DFT results

HSE06-D3(BJ)//r²SCAN+rVV10 with a ωB97M-V cluster correction predicts that the etch step (*O)SiF3 + HF(g) + NH3(g) → *OH + NH3(g) + SiF4(g) (HF breaking the last Si-O back bond, with NH3 as the proton's relay; once the site has reacted with 2 HF) on α-SiO2 (quartz) (10-10) with 7.6 vicinal Si–OH per nm² (1.31 nm² supercell) (remark: not checked against measurements; a better way to the gas may need less) has a ΔE_des for removal of both gas-phase products of 1.01 eV.

HSE06-D3(BJ)//r²SCAN+rVV10 gives the etch step *Zn + *SH + HCl(g) + H2O(g) → *Zn-Cl + H2O(g) + H2S(g) (HCl turning SH into H2S, with H2O as the proton's relay) on cubic (zinc-blende) ZnS(110) with one H2S per top Zn, 1/3 dissociated as SH + H (surface unit cell of 1.22 nm²) (remark: not checked against measurements; includes a rearrangement after desorption; the reference surface relaxed to a lower form) an energy to desorb both gaseous products of -0.02 eV.

RPBE//r²SCAN+rVV10 predicts that the etch step *Ga + *OH + HF(g) + HF(g) → *Ga-F + HF(g) + H2O(g) (HF turning OH into H2O, with a second HF as the proton's relay) on hydroxylated (010) surface of β-Ga2O3, with terminal and bridging OH at 5.8 and 5.8 nm⁻² respectively (1.37 nm² supercell) (remark: not checked against measurements; a better way to the gas may need less) has a ΔE_des for removal of both gas-phase products of 1.11 eV.